Q: What does rev-vdW-DF2 give for RuCl₄* + H* → RuCl₃* + HCl* on Ru(0001) (remark: this method puts whole depositions too far uphill)?
A: The reaction energy (each species adsorbed separately) is 1.93 eV.

Q: What does rev-vdW-DF2 give for the reaction CH3OH* → CH3* + OH* on Mo(110) precovered with 10.7 F per nm² (1.12 nm² cell) (remark: not checked against measurements; the layer rearranges into a lower form than its reference; the layer has a lower arrangement that the search missed)?
A: The reaction energy (each species adsorbed separately) is -1.37 eV.